DFT results

| Compound | Space group | Method | Result |
|---|---|---|---|
| BaIr$_{2}$Zn | R3m | r2SCAN | d ln M/d ln V 1.68; bulk modulus B 81.6 GPa |
| Ta$_{2}$Fe$_{5}$GaB$_{2}$ | P4/mbm | r2SCAN | heat of formation -0.26 eV atom⁻¹ |
| MgNiSn4 | I4/mcm | r2SCAN | hyperbolic spectral bandwidth Δ(ħω) 0.00 eV; average interband ε₂ between 800 and 2500 nm 56 |
| Ba$_{2}$Au$_{3}$Al$_{4}$Ge | P$\bar{4}$m2 | r2SCAN | volume per atom 22.6 Å³/atom |